Simulation summary

We ran ωB97M-V//ωB97X-D3(BJ) (ωB97X-V for some structures) on the gas-phase oxidative addition of SiH2Cl2 to RuCl2(CO)2 to form Ru(SiH2Cl)Cl3(CO)2 (remark: this method missed its lab check on activation energies; a lower saddle may exist) and found that its activation enthalpy at 298 K relative to the separated reactants on the triplet surface is 140.8 kJ/mol.
We ran DFT (r2SCAN) on RuAl (CsCl structure) Σ3 (111)[1-10] STGB containing Zn substituted for Al (3.24 solute atoms per nm²) and found that its nearest-neighbor Zn-Ru distance (shortest) is 2.63 Å, its nearest-neighbor Zn-Al distance (shortest) is 3.10 Å, its net atomic charge of the Zn solute from Bader analysis is 0.36 e and its GB expansion along the plane normal, referenced to the clean GB is 0.00 Å.
We ran PBEsol on HSE06 geometries on F_O–Ti_Hf in hafnium(IV) silicate (I4_1/amd) (charge 0, spin 1/2, about Cs symmetry, nucleus: Si with 4 O at 1.62 to 1.63 Å, 3.45 Å from the atom with the most spin) (remark: the isotropic part lacks core polarization) and found that its isotropic part of the ²⁹Si hyperfine tensor is -8.52 MHz and its axial spin-dipolar term b of the ²⁹Si A-tensor (A∥ = a_iso + 2b) is -0.72 MHz.
When the Ta_Ga defect in β-gallium sesquioxide (C2/m) (charge +1, spin 1/2, on the Ga site with 6 O at a mean 2.00 Å, about Cs symmetry, nucleus: Ga with 4 O at 1.82 to 1.89 Å, 3.49 Å from the atom with the most spin, mean of 2 alike) is calculated with hybrid DFT (HSE06) (remark: sensitive to the k-mesh; rough, as it's sensitive to the k-mesh; the isotropic part lacks core polarization), the ⁶⁹Ga principal hyperfine coupling constant (smallest in magnitude) is 10.3 MHz, the middle principal value of A(⁶⁹Ga) by magnitude is 10.5 MHz and the gallium-69 hyperfine parameter along the principal axis of strongest coupling is 12.1 MHz.
We ran hybrid DFT (HSE06) on substitutional W at the Mo site in a freestanding 2H-MoS2 monolayer under a tensile biaxial strain of 4% (remark: such sites, shapes and spins missed their lab check) and found that its total spin magnetization for charge state 0 is 0.0 Bohr magnetons, its nearest-neighbor W–S distance in charge state 0 is 2.42 Å and its net Bader charge of W in the 0 charge state is 1.56 e.
When SiHCl3* dissociation to SiCl3* + H* over Br-precovered (8.8 nm⁻²), Si-terminated C54-TiSi2(111) (1.36 nm² cell) is calculated with optB88-vdW//rev-vdW-DF2 (remark: the same calculation in rev-vdW-DF2 missed its lab check on clean surfaces' barriers; the layer has a lower arrangement that the search missed; the surface itself rearranges; the search may have missed a lower arrangement of the layer; may include a further rebuilding of the surface; the layer is metastable; the clean surface's value is doubtful), the ΔE_TS relative to the clean surface (gas-phase reference for both) is 1.60 eV.
We ran r²SCAN+rVV10 on one adsorbed W atom on the bare (110) surface of NiAl (remark: this method missed its lab check on metal adatoms) and found that its atomic adsorption energy with respect to the isolated atom (negative means binding) is -4.213 eV.
We ran PBEsol ΔSCF on r²SCAN+rVV10 geometries on an O atom (in Cl3HMoO2; bonded to H, O and Mo; donating an H bond to O) of the adsorbed product of the step O-MoCl4* + H2O2 → O-MoCl3(OOH)* + HCl (earlier: MoCl5 binds at O-H and loses Cl as HCl) on α-cristobalite SiO2(101) with 4.9 Q³ silanols/nm² (coverage 0.61 per nm²) (remark: its lab check passed, but had no case like this; the product may have lower forms; less sure, as electrons probably drifted into a level that the hole pulls down) and found that its binding energy E_b of the oxygen 1s level with respect to the vacuum level of the surface without adsorbates (calibrated to one measured line) is 540.26 eV and its O 1s core-level shift with respect to the substrate line is 2.32 eV.
When Cl on O's site next to Si on Al's site in α-Al2O3 (R-3c) (charge -1, spin 1/2, about C1 symmetry, nucleus: O with 1 Si at 1.87 Å and 3 Al at 1.88 to 1.95 Å, 1.87 Å from the atom with the most spin) is calculated with PBEsol on HSE06 geometries, the a_iso(¹⁷O) is -20.2 MHz, the ¹⁷O dipolar hyperfine coupling T (A∥ = a_iso + 2T) is -5.68 MHz, the ¹⁷O quadrupole coupling constant is -1.72 MHz and the atomic spin population (Voronoi partitioning) is 0.044 electrons.
When the reaction Zr(MeCp)(CH3)* → Zr(CH3)* + (MeCp)* on Al-terminated D023-ZrAl3(110) is calculated with r²SCAN+rVV10//rev-vdW-DF2 (remark: this method puts whole depositions too far uphill), the energy change of the surface reaction, each species adsorbed on its own is 1.62 eV.
When SiH2Cl* → SiHCl* + H* on Si/Ti-terminated Ti5Si3(0001) is calculated with rev-vdW-DF2 (remark: the program warned about an electronic state), the breaking Si-H bond distance at the TS is 2.04 Å, the magnitude of the imaginary frequency at the transition state in the rigid-slab approximation is 569 cm⁻¹, the total net Bader charge of the adsorbed species in the TS geometry is -1.19 e and the zero-point energy correction to the forward activation energy is -0.04 eV.
We ran r²SCAN ΔSCF on r²SCAN+rVV10 geometries on an F atom (bonded to Ge of the surface; F-surface Ge 1.74 Å) of reacted ClF3 (split into ClF (with no bond to the surface) and 2 × F (on Ge)) on OH- and H-passivated Ge(100)-2×1 (one of each per dimer, OH lining one side of the row and H the other) (coverage 0.78 per nm²) (remark: other products may be lower) and found that its binding energy E_b of the fluorine 1s level with respect to the vacuum level of the surface without adsorbates (calibrated to one measured line) is 688.83 eV.
When the aqueous cleavage of the Si-N bond of SiF3-N(SiH3)2 (a cluster model of silicon nitride) by water (6 further explicit waters, in pure water, associative path) is calculated with r²SCAN-D4/SMD//B3LYP-D4 (remark: this method missed its lab check; the change with temperature is unreliable; the vibrations don't confirm a saddle; ωB97M-V's Si-N barriers are far below those from measured etch rates), the lg(k/s⁻¹) per bond from Eyring theory in pure H2O at 80 °C is 6.3 and the lg(k/s⁻¹) per bond from Eyring theory in pure H2O at 160 °C is 5.9.
When B on Si's site next to interstitial H in 3C-SiC (F-43m) (3C polytype, charge 0, C3v symmetry, local vibrational mode: the highest of 2, mainly a stretch of C-H) is calculated with RPBE at r²SCAN's lattice, the harmonic vibrational frequency is 3047 cm⁻¹.
When hafnium(IV) sulfide (P-3m1) (1T polytype, in shear on (0001) along [-1100], other stresses relaxed) is calculated with r²SCAN+rVV10 (remark: the indices depend on the axes' setting, which may be turned 180° about c from the usual one), the strain energy at 17.5% shear strain is 16.2 meV atom⁻¹.
When an O atom (neighbours Ga at 1.81 Å (which has 4 O), Ga at 1.86 Å (5 O), Zn at 2.00 Å (4 O)) in amorphous Ga-Zn mixed oxide with a molar Ga-to-Zn ratio of 2:1 (defect-free, quenched sample 1, 1 eV broadening, energy scale calibrated to ZnO's measured peak) is calculated with r²SCAN with half a core hole (remark: not checked against measurements; a learned potential made the glass), the σ_peak (O K-edge absorption, 1st of 3 peaks) is 1.23 Mb, the cross section at the 2nd of 3 maxima in the O K-edge NEXAFS is 0.70 Mb and the absolute height of the 3rd of 3 oxygen K-edge absorption peaks is 0.65 Mb.
When an O atom (bonded to 1 Ga and 2 Zn; 3.72 Å from the defect) at an O vacancy (charge +2; the missing O was bonded to 2 Ga and 1 Zn; nearest metals Zn at 2.1 Å, Ga at 2.1 Å, Ga at 2.5 Å, Ga at 3.1 Å and Ga at 3.7 Å) in amorphous Ga-Zn oxide (Ga:Zn = 1:1) is calculated with LAK on r²SCAN geometries (remark: such values missed their lab check; a learned potential made the glass; includes a lasting rearrangement of the glass), the ¹⁷O quadrupolar coupling constant C_Q is 4.98 MHz.
When the reaction Si-O + H2 → Si-H + H-O of one molecule with one Si-O bond in amorphous-phase Zn2SiO4 (at one 1.6 Å bond picked as typical, with the attacked Si bonded to 4 O, and the leaving O to 1 Si and 2 Zn at angles of 96° and 149° to the bond, at the transition state) is calculated with r²SCAN+rVV10 (remark: a learned potential made the glass; other bonds change too; reducing the cations instead may be far more favourable; the attacked bond doesn't fully break), the atoms-in-molecules (AIM) charge on the Si undergoing attack is 3.18 e, the net atomic charge of the leaving O from Bader analysis is -1.42 e, the AIM charge on the attacking hydrogen atom from the reactant molecule is -0.50 e and the Bader charge on the transferred H atom is 0.45 e.
When an In atom (bonded to 5 O at 2.08 to 2.29 Å) in amorphous In-Ga-Zn-O (In:Ga:Zn = 1:1:2) (defect-free, quenched sample 8) is calculated with LAK on r²SCAN geometries (remark: such values missed their lab check, which had only other elements; a learned potential made the glass), the nuclear quadrupole interaction constant C_Q(¹¹⁵In) is 239 MHz.
When a Ge dangling bond, two Ge and one Si backbonds, near the SiO2/Si0.25Ge0.75(001) interface with relaxed Si0.25Ge0.75 (0.5 Å into the Si0.25Ge0.75 from interface 2, total charge +1, reaction: Ge-H → bare Ge + H in a nearby bond) is calculated with DFT (r2SCAN) (remark: one path at one site in one model; a carrier stays in the bands, so the reacting atoms have another charge; the same calculation in HSE06 missed its lab check), the energy change of the reaction (products minus reactants) is 1.37 eV.
We ran DFT (r2SCAN) on a-SiOₓ, x = 1.75, with a single La interstitial (Fermi level at mid-gap) (remark: not checked against measurements; the glass is a bond-switching model) and found that its most stable charge state is 1 e.
We ran r²SCAN ΔSCF on r²SCAN+rVV10 geometries on a C atom (bonded to H and 2 O) of intact adsorbed HCOOH on pristine Cu2O (111) facet (coverage 0.81 per nm²) (remark: its lab check passed, but had no case like this; another termination may be more stable; the surface is metastable, as it has a lower form; partly dissociated, with a bond stretched by over 18%; includes a rearrangement of the slab; less sure, as electrons probably drifted into a level that the hole pulls down) and found that its binding energy E_b of the carbon 1s level with respect to the vacuum level of the surface without adsorbates (calibrated to one measured line) is 293.04 eV.
When gaseous Co(SiCl3)(CO)4 (name: tetracarbonyl(trichlorosilyl)cobalt) is calculated with binary-encounter-Bethe (BEB) theory on G0W0 levels//ωB97X-D3(BJ) (remark: not checked against measurements), the 10 eV total electron ionisation (EI) cross-section is 0.104 Å², the 12 eV total electron ionisation (EI) cross-section is 0.676 Å², the 15 eV total electron ionisation (EI) cross-section is 2.72 Å², the 20 eV total electron ionisation (EI) cross-section is 7.64 Å², the 30 eV total electron ionisation (EI) cross-section is 16.1 Å² and the 50 eV total electron ionisation (EI) cross-section is 24.0 Å².
We ran r²SCAN with half a core hole on a random O atom in melt-quenched amorphous InGaZnO4 (quench rate 270 K/ps) (defect-free) (remark: such values missed their lab check; a learned potential made the glass) and found that its O K-edge onset for O bonded to 1 In + 1 Ga + 2 Zn (σ = 0.25 Mb, 1 eV broadening, calibrated to expt. ZnO peak, avg. of 7 sites) is 532.22 eV, its mean E_onset at the O K edge (5 sites bonded to 1 In + 3 Zn, threshold 0.25 Mb, broadening 1 eV, calibrated to expt. ZnO peak) is 531.67 eV, its E_centroid (O K-edge XAS, 528–548 eV, 1 eV broadening, calibrated to expt. ZnO peak, avg. of 64 sites) is 538.76 eV, its spectral centre of mass of the O K-edge absorption (528 to 548 eV, 1 eV smearing, calibrated using the measured peak of ZnO, minimum among 64 sites) is 537.98 eV and its highest O K-edge XAS centroid among 64 sites (528–548 eV window, 1 eV broadening, aligned to the experimental peak of ZnO) is 539.34 eV.
We ran rev-vdW-DF2 on nitrogen interstitial in the subsurface region of tetragonal WSi2(112) (Si-terminated) (1.2 N atoms/nm², most stable site up to 2.15 Å deep) and found that its nearest N–W separation is 2.27 Å.
We ran DD-PBE0 on HSE06 geometries on the Pd_Al defect in wurtzite aluminium nitride (P6_3mc) (charge -2, spin 1/2, about Cs symmetry, nucleus: Al with 4 N at 1.81 to 1.91 Å, 3.2 Å from the atom with the most spin) (remark: the isotropic part lacks core polarization) and found that its ²⁷Al Fermi contact coupling A_iso is 2.89 MHz and its b(²⁷Al) = (A_∥ − A_iso)/2 is 0.49 MHz.
When the arsenic vacancy near the interface between Al2O3 and Ga-terminated GaAs(001) (4.7 Å into the GaAs from interface 1, the upper cation-terminated (001) face of GaAs against Al2O3, at a site bonded to 4 Ga) is calculated with hybrid DFT (HSE06) (remark: one site in one model; this method missed its lab check), the defect transition level (+1/-1) above E_V of GaAs is 0.69 eV, the energy from the +1/-1 defect transition level up to the GaAs CBM is 0.56 eV, the E(+1/-1) − E_V, with E_V of amorphous Al2O3 is 3.43 eV and the E_C − E_t (+1/-1, a-Al2O3) is 2.01 eV.
We ran PBEsol on r²SCAN geometries on an Ge atom inserted into amorphous Si2N2O (charge +1, Fermi level at mid-gap, mean over cells' lowest sites) (remark: not checked against measurements; a learned potential made the glass; the guest binds to a flaw of the glass in some cells) and found that its insertion energy relative to bulk Ge is 2.42 eV and its formation energy with μ_Ge set to the energy of an isolated Ge atom is -1.73 eV.
We ran HSE06-D3(BJ)//r²SCAN+rVV10 on the reaction GeCl3* + H* → GeCl2* + HCl(g) (elimination from an adsorbed fragment; the group's Cl leaves with the other site's H) at two bonded surface atoms (Si-GeCl3 and Si-H) on otherwise H-covered Si(110) (1.25 nm² cell) (remark: its k-points omit Γ, so the gap may be too wide; the saddle may be that of another motion) and found that its calculated energy gap of the thin slab including surface states at the reaction's saddle point is 1.40 eV.
We ran DFT-PBEsol on an isolated Mo adatom on Pt(111) covered with 0.25 ML of Cl (remark: it has partly or wholly broken a bond of the surface; the clean slab's structure differs between functionals; the added element's arrangement is assumed) and found that its nearest-neighbour distance to Cl at the preferred adsorption site is 2.24 Å, its adatom z coordinate at its ground-state site, with the clean surface's topmost atom at z = 0 is 0.26 Å, its Bader charge at the most stable site is 1.63 e and its adatom local spin magnetic moment, magnitude, by Hirshfeld analysis at the energetically most favorable site is 0.00 Bohr magnetons.
We ran LAK on r²SCAN geometries on an O atom (bonded to 1 In, 1 Ga and 2 Zn; 3.24 Å from the defect) at interstitial H (charge -1; as H on metal; nearest metals In at 1.8 Å, Zn at 1.9 Å, Ga at 2.7 Å, Zn at 2.8 Å and In at 3.6 Å) in amorphous In-Ga-Zn oxide (In:Ga:Zn = 2:1:2) (remark: such values missed their lab check; a learned potential made the glass; usually not the lowest form at this charge; includes a lasting rearrangement of the glass) and found that its ¹⁷O quadrupolar coupling constant C_Q is -3.76 MHz.
When F_N–Mn_Ga in wurtzite gallium mononitride (P6_3mc) (charge +1, spin 5/2, about Cs symmetry, nucleus: Ga with 4 N at 1.90 to 1.96 Å, 3.24 Å from the atom with the most spin) is calculated with hybrid DFT (HSE06), the ⁶⁹Ga quadrupole coupling constant is -12.6 MHz, the quadrupole asymmetry parameter is 0.89, the atomic spin population (Voronoi partitioning) is 0.010 electrons, the site-projected net spin of s character (PAW sphere) is 0.002 electrons, the local p-channel spin population (PAW-sphere projection) is 0.004 electrons and the N_d↑ − N_d↓ in the atom's PAW sphere is 0.002 electrons.